First-principles data

Crystal, System, Theory, Remark, Result
gaseous SeO2, name: selenium dioxide, CCSD(T)//ωB97X-D3(BJ), -, vertical ionization energy 11.96 eV; adiabatic electron affinity 1.79 eV
gaseous Ta(NH2), name: amidotantalum, PBE0-D3(BJ)//ωB97X-D3(BJ), "not checked against measurements; not a one-electron transition, so may not be a spectrum's first strong band", vertical ionization energy 6.81 eV
gaseous tBuI, name: tert-butyl iodide, CCSD(T)//ωB97X-D3(BJ), -, vertical ionization energy 9.02 eV; adiabatic ionization energy 8.87 eV
gaseous Ta(O)Me, name: methyloxotantalum, r2SCAN-D4//ωB97X-D3(BJ), not checked against measurements, vertical ionization energy 7.40 eV; adiabatic ionization energy 7.28 eV; vertical electron affinity 1.06 eV; adiabatic electron affinity 1.15 eV